DFT results

With r2SCAN+rVV10, we obtain for In5BiSe (space group #12) a calculated energy gap of 0.00 eV.
Calculations on MnInF3 (space group #221) with r2SCAN+U yield a cell volume per atom of 15.2 Å³/atom.
With r2SCAN+rVV10, we obtain for HfSbPS6 (space group #2) a cell volume per atom of 23.9 Å³/atom.
With r2SCAN+rVV10, we obtain for CrTi3Se6S2 (space group #8) a shear modulus of 23 GPa and a Young's modulus of 57 GPa.